First-principles data

## La2CuZn4Ga3 (C222), In substituting for Zn (site 3 of 3), 1 in 12
AM05 results
near-Fermi-level density of states (DOS, window half-width ≈ 0.4 eV): 0.433 states/eV per atom

## Ag₂V₃S₆Te (#189)
r²SCAN+SOC results
near-Fermi-level density of states (DOS, window half-width ≈ 0.4 eV): 0.436 states/eV per atom

## Nb₆Mo₅Co (#12)
hybrid DFT (HSE06) results
near-Fermi-level density of states (DOS, window half-width ≈ 0.4 eV): 0.475 states/eV per atom

## Hf₃Ni₄As₄ (#1)
DFT-PBEsol results
near-Fermi-level density of states (DOS, window half-width ≈ 0.4 eV): 0.359 states/eV per atom

## beta-molybdenum diboride, substitutional indium on the molybdenum site, doped with 25% indium
DFT (r2SCAN) results
near-Fermi-level density of states (DOS, window half-width ≈ 0.4 eV): 0.265 states/eV per atom

## Ni₂In₃ (#164), substitutional scandium on the nickel site, doped with 16.7% scandium
r²SCAN+SOC results
near-Fermi-level density of states (DOS, window half-width ≈ 0.4 eV): 0.411 states/eV per atom

## Ru₅AuGa₆ (#71)
DFT-PBEsol results
near-Fermi-level density of states (DOS, window half-width ≈ 0.4 eV): 0.497 states/eV per atom

## Ca₂Rh₃AlSi₄ (#115)
DFT (LDA) results
near-Fermi-level density of states (DOS, window half-width ≈ 0.4 eV): 0.509 states/eV per atom

## LaCuO₃ (#167), substitutional arsenic on the copper site, doped with 12.5% arsenic
DFT-PBEsol results
near-Fermi-level density of states (DOS, window half-width ≈ 0.4 eV): 0.280 states/eV per atom

## Fe₇Co₅Ni₂ (#123)
DFT (LDA) results
near-Fermi-level density of states (DOS, window half-width ≈ 0.4 eV): 1.232 states/eV per atom
spin polarisation in the vicinity of the Fermi level: -72.38 %
largest single-site spin moment (m_max): 2.656 Bohr magnetons

## Ra₂CuPoO₆ (#225), neutral oxygen vacancy, 40-atom supercell
DFT-PBEsol results
near-Fermi-level density of states (DOS, window half-width ≈ 0.4 eV): 0.238 states/eV per atom

## Mg₄FeRh₅ (#123), substitutional platinum on the rhodium site (site 2 of 3), doped with 20% platinum
hybrid DFT (HSE06) results
near-Fermi-level density of states (DOS, window half-width ≈ 0.4 eV): 0.302 states/eV per atom
spin polarisation in the vicinity of the Fermi level: -2.80 %
cell spin magnetic moment: 4.531 Bohr magnetons
largest single-site spin moment (m_max): 3.736 Bohr magnetons

## Hf₂O (#58), substitutional selenium on the oxygen site, site fraction 1/8
hybrid DFT (HSE06) results
near-Fermi-level density of states (DOS, window half-width ≈ 0.4 eV): 0.243 states/eV per atom

## MnAu₅Al (#123), neutral gold-on-manganese antisite, 28-atom supercell
DFT-PBEsol results
near-Fermi-level density of states (DOS, window half-width ≈ 0.4 eV): 0.358 states/eV per atom
spin polarisation in the vicinity of the Fermi level: -5.95 %
cell spin magnetic moment: 4.42 Bohr magnetons
largest single-site spin moment (m_max): 4.232 Bohr magnetons

## Sc₄Rh₇Ge₆ (#229), substitutional niobium on the scandium site, site fraction 1/8
DFT (r2SCAN) results
near-Fermi-level density of states (DOS, window half-width ≈ 0.4 eV): 0.408 states/eV per atom

## SrCu₂O₃ (#65), substitutional carbon on the oxygen site (6-fold site), doped with 16.7% carbon
AM05 results
near-Fermi-level density of states (DOS, window half-width ≈ 0.4 eV): 0.490 states/eV per atom

## W₇Mo (#166)
N12 results
near-Fermi-level density of states (DOS, window half-width ≈ 0.4 eV): 0.559 states/eV per atom

## V₄AuCuC₂ (#187), neutral vanadium vacancy (site 2 of 2), 32-atom supercell
DFT (LDA) results
near-Fermi-level density of states (DOS, window half-width ≈ 0.4 eV): 0.765 states/eV per atom

## CuRu₁₁Ir₁₅Co₉ (#157)
DFT (r2SCAN) results
near-Fermi-level density of states (DOS, window half-width ≈ 0.4 eV): 0.963 states/eV per atom
spin polarisation in the vicinity of the Fermi level: -1.61 %
largest single-site spin moment (m_max): 1.960 Bohr magnetons

## LaCu₇O₁₂ (#204)
DFT (LDA) results
near-Fermi-level density of states (DOS, window half-width ≈ 0.4 eV): 0.503 states/eV per atom

## ScHfPt4Si2 (Amm2)
r²SCAN+SOC results
near-Fermi-level density of states (DOS, window half-width ≈ 0.4 eV): 0.299 states/eV per atom

## aluminium diboride (#191), substitutional phosphorus on the boron site, site fraction 1/48
optB86b-vdW results
near-Fermi-level density of states (DOS, window half-width ≈ 0.4 eV): 0.134 states/eV per atom

## MgSc₃Ru₂ (#123), substitutional nickel on the ruthenium site, site fraction 1/8
hybrid DFT (HSE06) results
near-Fermi-level density of states (DOS, window half-width ≈ 0.4 eV): 0.434 states/eV per atom

## AuAg₄In₇ (#38)
r²SCAN+rVV10 results
near-Fermi-level density of states (DOS, window half-width ≈ 0.4 eV): 0.356 states/eV per atom